tetragonal LaY2In (P4/mmm, No. 123) by HSE06 (remark: doubtful: it includes the strain energy of another functional's geometry) -> formation enthalpy -0.3 eV per atom